Simulation summary

As measured, TiC (Fm-3m) has a bulk modulus of 242.2 GPa (rock-salt). MACE-MPA-0 (machine-learned potential) gives rock-salt TiC (Fm-3m) a bulk modulus B of 275 GPa.

MACE-MPA-0+D3(BJ) (machine-learned potential) gives Sn3SiS8 (C2/m) a bulk modulus B of 44 GPa.

MACE-MPA-0 (machine-learned potential) predicts that MgZnSi2O6 (R3) has a bulk modulus B of 161 GPa.

MEAM (force field) predicts that MnFe2 (Cmmm) has a bulk modulus B of 162 GPa.

DFT-PBEsol gives YSc2InN4 (I-4m2) a bulk modulus B of 188 GPa.

MACE-MPA-0 (machine-learned potential) gives LaCo4Ni (Cmmm) a bulk modulus B of 126 GPa.

MACE-MPA-0 (machine-learned potential) gives NbWGe2Si2 (Amm2) a bulk modulus B of 185 GPa.

SevenNet-0 (machine-learned potential) gives YHfNi4 (F-43m) a bulk modulus B of 154 GPa.

PET-OMat-S (machine-learned potential) predicts that HfZrAs4 (Pmn21) has a bulk modulus B of 111 GPa.

DFT-PBE predicts that In4AsP3 (P-43m) has a bulk modulus B of 57 GPa.

PET-OMAD-S (machine-learned potential) gives PbSiGe2 (Cm) a bulk modulus B of 54 GPa.

GFN1-xTB (tight binding) gives W2Mo2S7Se (P3m1) (remark: doubtful: it relaxed to a cell whose proportions differ from the given one's by over 8%) a bulk modulus B of 58 GPa.